At the r2SCAN+rVV10 level, amorphous Si57Y27Al16 oxide (remark: a learned potential made the glass; this method failed its lab check; its conductivities tend to be low) shows a κAF at 100 K of 0.417 W/m·K, a κAF at 150 K of 0.571 W/m·K, a κAF at 200 K of 0.678 W/m·K, a κAF at 250 K of 0.754 W/m·K, a κAF at 400 K of 0.887 W/m·K and a κAF at 500 K of 0.934 W/m·K. At the r2SCAN+rVV10 level, amorphous Ta75La19Zn6 oxide (remark: a learned potential made the glass) shows a density d of 7.42 g/cm^3. According to r2SCAN, melt-quenched amorphous (SiO2)0.64(ZnO)0.23(ZrO2)0.13 (remark: a learned potential made the glass) has a dielectric constant κ (static) of 6.546. According to r2SCAN+rVV10, melt-quenched amorphous (TiO2)0.73(PbO)0.27 (remark: a learned potential made the glass) has a density d of 5.51 g/cm^3. According to r2SCAN+rVV10, melt-quenched amorphous (SiO2)0.68(CaO)0.26(MgO)0.06 (remark: a learned potential made the glass) has a minimum thermal conductivity at 300 K (Cahill-Pohl model) of 1.0 W/m·K, a Cahill-Pohl lower limit to the thermal conductivity at high T of 1.2 W/m·K, a longitudinal sound speed cL of 5.65 km/s and a S-wave velocity of 3.20 km/s. At the r2SCAN+rVV10 level, melt-quenched amorphous Sb13Te39Se48 (remark: a learned potential made the glass; this method failed its lab check; its conductivities tend to be low) shows a κAF at 600 K of 0.152 W/m·K. At the r2SCAN level, a-Fe66B34 (remark: a learned potential made the glass; this method failed its lab check) shows a vibrational thermal conductivity at 300 K of 0.88 W/m·K. At the r2SCAN+rVV10 level, melt-quenched amorphous Si57H43 (at.%, mass density 1.706 g cm⁻³) (remark: a learned potential made the glass; this method failed its lab check; its conductivities tend to be low) shows a κAF at 100 K of 0.264 W/m·K, a κAF at 150 K of 0.332 W/m·K, a κAF at 200 K of 0.375 W/m·K, a κAF at 250 K of 0.402 W/m·K, a κAF at 400 K of 0.443 W/m·K and a κAF at 500 K of 0.455 W/m·K. At the r2SCAN+rVV10 level, melt-quenched amorphous Ge39Te33Se28 (remark: a learned potential made the glass) shows a volumetric mass density of 5.029 g/cm^3, an E of 23.048 GPa, an average atomic coordination of 2.777, a bond length averaged over all bonds of 2.545 Å and a formation energy per atom of -0.058 eV per atom. At the r2SCAN+rVV10 level, melt-quenched amorphous (HfO2)0.901(Sc2O3)0.099 (remark: a learned potential made the glass) shows a density d of 8.46 g/cm^3. According to r2SCAN with HSE06's shift, melt-quenched amorphous Ge33Te35Se32 (remark: a learned potential made the glass) has an index of refraction (n) for 1550 nm light of 3.550. According to r2SCAN with HSE06's shift, amorphous Ge22Sb22Te56 (remark: a learned potential made the glass) has an index of refraction (n) for 1550 nm light of 4.992. According to r2SCAN, amorphous Hf39Zr32Al29 oxide (remark: a learned potential made the glass) has a dielectric constant κ (static) of 16.440. According to r2SCAN, melt-quenched amorphous (ZrO2)0.773(La2O3)0.227 (remark: a learned potential made the glass) has a dielectric constant κ (static) of 22.859. At the r2SCAN+rVV10 level, melt-quenched amorphous Ga28.57Zn14.29O57.14 (at.%) (remark: a learned potential made the glass) shows a high-frequency dielectric constant ε∞ of 3.69 and a static dielectric constant κ of 11.7. At the r2SCAN+rVV10 level, melt-quenched amorphous Si0.73Al0.27O0.369N0.997 (remark: a learned potential made the glass) shows a harmonic specific heat at 100 K of 0.180 J/(g K), a harmonic specific heat at 150 K of 0.337 J/(g K), a harmonic specific heat at 200 K of 0.482 J/(g K), a harmonic specific heat at 250 K of 0.607 J/(g K), a harmonic specific heat at 300 K of 0.712 J/(g K) and a harmonic specific heat at 400 K of 0.868 J/(g K). According to r2SCAN+rVV10, melt-quenched amorphous (La2O3)0.429(HfO2)0.571 (remark: a learned potential made the glass) has an average Born effective charge of Hf of 4.74 e, an average Born effective charge of La of 4.14 e and an average Born effective charge of O of -2.58 e. According to r2SCAN+rVV10, melt-quenched amorphous Si0.68Y0.2Al0.12O0.566N0.849 (remark: a learned potential made the glass) has a density d of 3.44 g/cm^3. According to r2SCAN+rVV10, melt-quenched amorphous (SiO2)0.78(Al2O3)0.22 (remark: a learned potential made the glass) has a volumetric mass density of 2.393 g/cm^3, an E of 79.602 GPa, a mean cationic coordination number ⟨CN⟩ of 4.047, a bond length averaged over all bonds of 1.673 Å and a formation energy per atom of -3.000 eV per atom. According to r2SCAN+rVV10, melt-quenched amorphous Ge31Se19S50 (remark: a learned potential made the glass) has a high-frequency dielectric constant ε∞ of 4.64 and a static dielectric constant κ of 6.32. According to HSE06, the point defect Ir_Si in melt-quenched amorphous Si40N40O20 (at.%) (mean over sites) (remark: this method missed its lab check in oxides; a learned potential made the glass) has an E_vert(+1→0) referenced to the valence band maximum of 1.90 eV, an E_CBM − ε_vert(+1→0) of 2.78 eV, an E_vert(0→-1) referenced to the valence band maximum of 3.00 eV, an E_CBM − ε_vert(0→-1) of 1.69 eV, an E_vert(-1→0) referenced to the valence band maximum of 1.07 eV and an E_CBM − ε_vert(-1→0) of 3.61 eV. According to r2SCAN+rVV10, melt-quenched amorphous Ge36Te64 (remark: a learned potential made the glass) has a volumetric mass density of 5.404 g/cm^3, an E of 23.543 GPa, an average atomic coordination of 2.760, a bond length averaged over all bonds of 2.681 Å and a formation energy per atom of 0.058 eV per atom. According to r2SCAN+rVV10, amorphous Al53Hf47 oxide (remark: a learned potential made the glass) has a volumetric mass density of 6.662 g/cm^3, an E of 148.996 GPa, a mean cationic coordination number ⟨CN⟩ of 5.491, a bond length averaged over all bonds of 1.974 Å and a formation energy per atom of -3.478 eV per atom. At the r2SCAN level, a-W64Mo36 (remark: a learned potential made the glass; some cells are partly ordered) shows a 300 K resistivity by the Kubo-Greenwood (KG) method of 122 μΩ cm.